r²SCAN+rVV10 predicts that the reaction Al-O + NH3 → Al-NH2 + H-O of one molecule with one Al-O bond in a-LaAlO3 (in the product, for one typical 1.79 Å Al–O bond, with the attacked Al bonded to 4 O and the leaving O to 2 Al and 1 La at 93° and 126° to the bond) (remark: a learned potential made the glass; other bonds change too; the attacked bond doesn't fully break) has a separation between the Al under attack and the departing O of 1.90 Å, an Al–N_mol distance at the attacked Al of 1.88 Å, an internuclear distance r from the transferred H to the N of the attacking molecule of 3.13 Å and an internuclear distance r from the migrating H to the leaving-group O of 1.08 Å.